DFT results

Q: What does PBEsol ΔSCF on r2SCAN+rVV10 geometries give for a surface Ga atom (bonded to 3 As, and to Cl of the adsorbate; 0.7 Å below the adsorbate-free surface's top heavy atom) beside intact adsorbed Cl2 on clean (110)-oriented In0.5Ga0.5As surface (surface coverage 0.69 nm⁻²) (remark: its lab check passed, but had no case like this; the alloy is an ordered stand-in; at best metastable, as a reacted form is lower)?
A: The core-level Ga 2p3/2 binding-energy shift (relative to the substrate's own line) is 0.24 eV.